Simulation summary

Task: estimate the HSE06 result for the (C_B + V_B) complex in h-boron nitride (at the measured lattice, charge -1, spin 1/2, about Cs symmetry, nucleus: N with 3 B at 1.44 to 1.50 Å, 2.47 Å from the atom with the most spin).
Answer: ¹⁴N isotropic hyperfine coupling constant 8.79 MHz, dipolar hyperfine coupling T of ¹⁴N (A∥ = A_iso + 2T) 1.29 MHz, e²Qq/h (¹⁴N) 0.30 MHz, EFG asymmetry parameter η 0.75, Voronoi spin population of the atom 0.021 electrons and net s-electron spin within the atom's projector augmented-wave sphere 0.003 electrons

Q: What does PBEsol on HSE06 geometries give for the (Ca_Al + V_N) complex in wurtzite aluminum nitride (charge -1, spin 1/2, about C1 symmetry, nucleus: N with 4 Al at 1.87 to 1.93 Å, 4.84 Å from the atom with the most spin)?
A: The ¹⁴N isotropic hyperfine coupling constant is 18.0 MHz, the dipolar hyperfine coupling T of ¹⁴N (A∥ = A_iso + 2T) is 1.54 MHz, the e²Qq/h (¹⁴N) is 0.20 MHz and the Voronoi spin population of the atom is 0.040 electrons.

Task: estimate the r²SCAN on HSE06 geometries result for the (Mg_Ga + Zn_Ga) complex in wurtzite gallium nitride in P6₃mc, no. 186 (charge -1, spin 1/2, about C1 symmetry, nucleus: N with 3 Ga at 1.92 to 1.94 Å and 1 Zn at 2.01 Å, 3.15 Å from the atom with the most spin) (remark: in a test radical the isotropic part was over 25% off the all-electron value).
Answer: ¹⁴N isotropic hyperfine coupling constant 12.8 MHz and dipolar hyperfine coupling T of ¹⁴N (A∥ = A_iso + 2T) 6.91 MHz

Task: estimate the DD-PBE0 on HSE06 geometries result for an Ag_Si center in β-silicon nitride in P6₃/m, no. 176 (charge -2, spin 1/2, about Cs symmetry, nucleus: N with 3 Si at 1.72 to 1.75 Å, 4.58 Å from the atom with the most spin).
Answer: ¹⁴N isotropic hyperfine coupling constant 5.72 MHz, dipolar hyperfine coupling T of ¹⁴N (A∥ = A_iso + 2T) 1.57 MHz, e²Qq/h (¹⁴N) -2.25 MHz and Voronoi spin population of the atom 0.028 electrons